Computed values

Crystal & Space group & Case & Theory & Result \\
\hline
rhombohedral AgAsI6Li2 & #148 & at a pressure of 2 GPa & SevenNet-l3i5 (machine-learned potential) & volume 29.9 Å³/atom \\
PuSb & Fm-3m & - & LDA & density of states within about 0.2 eV of the Fermi level 4.561 states/eV per atom; mean Fermi velocity 0.616 10⁵ m/s; spin polarisation near the Fermi level 97.51 %; shear modulus (Hill average) 35.49 GPa; Young's modulus (Hill average) 90.91 GPa; elastic constant C11 198.7 GPa \\